Calculated properties

According to HSE06, a complex of carbon replacing nitrogen and beryllium replacing aluminum in wurtzite AlN (charge +1, spin 1/2, about Cs symmetry, nucleus: Al with 4 N at 1.88 to 1.90 Å, 4.93 Å from the atom with the most spin, mean of 2 alike) (remark: this charge is never the stable one; the isotropic part lacks core polarization) has a ²⁷Al isotropic hyperfine coupling constant of 7.19 MHz and an axial part b of the aluminum-27 hyperfine interaction (A∥ = A_iso + 2b) of 1.09 MHz.